DFT results

| Compound | Symmetry | System | Method | Remark | Result |
|---|---|---|---|---|---|
| TaW₃Si₈ | #12 | ε = +3% along [100], all other strain components zero | PET-MAD-S 1.6 (machine-learned potential) | - | E_strained − E_unstrained 16.04 meV per atom; uniaxial normal stress (compression negative) 12.39 GPa |
| Hf3NbO8 | Amm2 | +2.25% biaxial strain in the (001) plane, other dimensions held | WC | - | E_strained − E_unstrained 20.83 meV per atom; average in-plane stress (σxx + σyy)/2 (tensile > 0) 13.30 GPa |
| LiInHf₂O₆ | #146 | uniaxial strain ∥ [0001]: -2% | WC | - | E_strained − E_unstrained 2.517 meV per atom; uniaxial normal stress (compression negative) -3.029 GPa |
| MgZn₅O₆ | #8 | ε_biax = -2.25% in the (001) plane, all other strains zero | rigid-ion Morse (force field) | - | E_strained − E_unstrained 12.43 meV per atom; average in-plane stress (σxx + σyy)/2 (tensile > 0) -7.964 GPa |
| HfTi2VO8 | Pm | +2.4% uniaxial strain along [100], other dimensions held | PET-OMat-S+D3(BJ) (machine-learned potential) | - | E_strained − E_unstrained 5.166 meV per atom; uniaxial normal stress (compression negative) 6.137 GPa |
| rock-salt HfN | #225 | uniaxial strain ∥ [001]: -2% | DFT (PBE) | doubtful | E_strained − E_unstrained 8.915 meV per atom |
| β′-MoO₃ | - | +1% (001) biaxial strain | DFT (r2SCAN) | doubtful: the cell may not be fully relaxed | E_strained − E_unstrained 1.439 meV per atom; average in-plane stress (σxx + σyy)/2 (tensile > 0) 0.811 GPa |
| Fe₉Co₇ | #221 | uniaxial strain ∥ [110]: -0.8% | MACE-MPA-0 (machine-learned potential) | - | E_strained − E_unstrained 0.692 meV per atom; uniaxial normal stress (compression negative) -2.356 GPa |
| Cu | #225 | -3% (110) biaxial strain | EAM (force field) | - | E_strained − E_unstrained 17.85 meV per atom; average in-plane stress (σxx + σyy)/2 (tensile > 0) -8.151 GPa |
| CoZnO₂ | #156 | ε_biax = +2.4% in the (0001) plane, all other strains zero | rigid-ion Morse (force field) | - | E_strained − E_unstrained 12.43 meV per atom; average in-plane stress (σxx + σyy)/2 (tensile > 0) 6.630 GPa |
| PbS₂ | #140 | -0.5% (100) biaxial strain | DFT (PBEsol) | - | E_strained − E_unstrained 0.229 meV per atom; average in-plane stress (σxx + σyy)/2 (tensile > 0) -0.299 GPa |
| MoSSe | - | two-dimensional (2D) nanosheet, +2% in-plane biaxial strain | DFT (r2SCAN) | - | E_strained − E_unstrained 11.14 meV per atom; average in-plane stress (tensile positive) 2.950 N/m |
| zircon-type ScPO4 | I41/amd | +0.75% uniaxial strain along [110] | PET-MAD-S 1.6 (machine-learned potential) | - | E_strained − E_unstrained 0.216 meV per atom; uniaxial normal stress (compression negative) 0.849 GPa |
| HfZrN2 | Pmma | -3.6% biaxial strain in the (010) plane | PET-MAD-S 1.6 (machine-learned potential) | - | E_strained − E_unstrained 56.31 meV per atom; average in-plane stress (σxx + σyy)/2 (tensile > 0) -22.56 GPa |
| FeRuCo₂Ni₂ | #6 | uniaxial strain ∥ [010]: -1% | PET-OMat-S (machine-learned potential) | - | E_strained − E_unstrained 0.849 meV per atom; uniaxial normal stress (compression negative) -2.370 GPa |
| TaNbC | #156 | +1.5% (101̄0) biaxial strain | RPBE | - | E_strained − E_unstrained 8.804 meV per atom; average in-plane stress (σxx + σyy)/2 (tensile > 0) 6.368 GPa |
| W₃MoSe₄Te₄ | #25 | uniaxial strain ∥ [001]: -1% | PET-OMat-S+D3(BJ) (machine-learned potential) | - | E_strained − E_unstrained 0.847 meV per atom; uniaxial normal stress (compression negative) -1.271 GPa |
| AlGa3O6 | R3 | +2% biaxial strain in the (0001) plane, other dimensions held | PET-OMAD-S (machine-learned potential) | - | E_strained − E_unstrained 12.48 meV per atom; average in-plane stress (σxx + σyy)/2 (tensile > 0) 10.09 GPa |
| Li₄InVO₆ | #8 | +0.5% (001) biaxial strain | DFT (PBE) | - | E_strained − E_unstrained 0.162 meV per atom; average in-plane stress (σxx + σyy)/2 (tensile > 0) 0.420 GPa |
| WHfSi₂O₈ | #44 | ε_biax = +2% in the (001) plane, all other strains zero | DFT (r2SCAN) | doubtful | E_strained − E_unstrained 12.27 meV per atom |
| Sc2In2AlGaN6 | Pm | -1% biaxial strain in the (010) plane | PET-MAD-S 1.6 (machine-learned potential) | - | E_strained − E_unstrained 3.090 meV per atom; average in-plane stress (σxx + σyy)/2 (tensile > 0) -4.704 GPa |
| Cd₅Se₃Te₂ | #44 | +1.12% shear deformation between [100] and [001] | PET-OMat-S+D3(BJ) (machine-learned potential) | - | E_strained − E_unstrained 0.259 meV per atom; tangential stress 0.231 GPa |
| NbSb₂ | #12 | ε_biax = +1.6% in the (010) plane, all other strains zero | DFT (r2SCAN) | - | E_strained − E_unstrained 8.747 meV per atom; average in-plane stress (σxx + σyy)/2 (tensile > 0) 3.829 GPa |
| Hf₂Ti₂Si₃Ge | #6 | +1.8% shear deformation between [001] and [010] | PET-MAD-S 1.6 (machine-learned potential) | - | E_strained − E_unstrained 1.971 meV per atom; tangential stress 2.229 GPa |
| TiMn₂ | #194 | +1% (0001) biaxial strain | SevenNet-0 (machine-learned potential) | - | E_strained − E_unstrained 1.655 meV per atom; average in-plane stress (σxx + σyy)/2 (tensile > 0) 2.057 GPa |
| WMo₃S₅Se₃ | #8 | -0.75% (100) biaxial strain | PET-MAD-S 1.6+D3(BJ) (machine-learned potential) | - | E_strained − E_unstrained 1.723 meV per atom; average in-plane stress (σxx + σyy)/2 (tensile > 0) -2.001 GPa |
| monoclinic Ag₂Te | - | -3% (010) biaxial strain | DFT (PBEsol) | - | E_strained − E_unstrained 15.18 meV per atom; average in-plane stress (σxx + σyy)/2 (tensile > 0) -3.821 GPa |
| Ti2TaNi2PdGe3 | Amm2 | +1.5% biaxial strain in the (001) plane | DFT (PBEsol) | - | E_strained − E_unstrained 5.715 meV per atom; average in-plane stress (σxx + σyy)/2 (tensile > 0) 4.358 GPa |
| MgZnO₂ | #8 | ε = +2% along [100], all other strain components zero | PET-OMat-S (machine-learned potential) | - | E_strained − E_unstrained 2.684 meV per atom; uniaxial normal stress (compression negative) 3.477 GPa |
| Bi4O4SeTe | C2/m | +1.5% uniaxial strain along [001] | DFT (PBE) | - | E_strained − E_unstrained 1.299 meV per atom; uniaxial normal stress (compression negative) 1.501 GPa |
| Co₄Ni₃Cu | #47 | ε = +3% along [010], all other strain components zero | PET-OMat-S (machine-learned potential) | - | E_strained − E_unstrained 7.827 meV per atom; uniaxial normal stress (compression negative) 7.495 GPa |
| La2WO6 | I-42m | -2% biaxial strain in the (001) plane | DFT (PBEsol) | - | E_strained − E_unstrained 5.267 meV per atom; average in-plane stress (σxx + σyy)/2 (tensile > 0) -2.442 GPa |